Calculated properties

complex of HfH2I2 with SiH3I formed when HfHI3 and SiH4 exchange ligands in the gas phase, spin multiplicity 1
functional: ωB97X-D3(BJ)
Hf-I bond length (bond that breaks during the reaction): 2.95 angstrom
MBO of the Hf–I bond that breaks in the reaction: 0.45
Si-H bond length (bond that breaks during the reaction): 2.78 angstrom
MBO of the Si–H bond that breaks in the reaction: 0.03
r(Hf–H) for the bond made in the reaction: 1.85 angstrom
Mayer bond order (MBO) of the Hf–H bond created during the reaction: 0.94

an intermediate of the gas-phase protolysis HfI4 + (CH3)2NNH2 → Hf(CH3N(CH3)NH)I3 + HI, singlet, whose only reacting bonds are the old H-N and the new Hf-N
functional: ωB97X-D3(BJ)
Hf-I bond length (bond that breaks during the reaction): 4.77 angstrom
MBO of the Hf–I bond that breaks in the reaction: 0.03
H-N bond length (bond that breaks during the reaction): 1.11 angstrom
MBO of the H–N bond that breaks in the reaction: 0.67
r(Hf–N) for the bond made in the reaction: 2.18 angstrom
Mayer bond order (MBO) of the Hf–N bond created during the reaction: 1.16